Simulation summary

rev-vdW-DF2 run on elementary step CH2CC(O)CCHCHC* + O* → CHCC(O)CCHCHC* + OH* on Ir(111) (remark: not checked against measurements) finished: reaction energy (each species adsorbed separately) = 0.09 eV